[r²SCAN+U+rVV10] Cs3RbMn2Cl9 in P-3m1: Mn quadrupolar coupling constant C_Q (absolute value) = 6.68 MHz, highest-frequency Mn NQR line = 2.00 MHz
[r²SCAN+rVV10] C18H17ClFNOS in P21: N quadrupolar coupling constant C_Q (absolute value) = 4.92 MHz, highest-frequency N NQR line = 3.94 MHz, principal EFG component V_zz at the S site = -26.4 ×10²¹ V/m², S-site field-gradient asymmetry parameter = 0.59, S quadrupolar coupling constant C_Q (absolute value) = 44.3 MHz, highest-frequency S NQR line = 23.4 MHz